Computed values

compound; case; theory; remark; Gibbs energy barrier at 25 °C (largest rise from the reactants or any minimum reached first) [kJ/mol]; log10 of the Eyring rate per bond in s⁻¹ (25 °C, in pure water)
neutral hydrolysis in water of the Si–C linkage in SiF3–CH2OH (cluster model of a low-k film as made or after plasma exposure); 3 further explicit waters, in pure water, associative path; ωB97M-V/C-PCM//B3LYP-D4; this method missed its lab check; 140.2; -11.8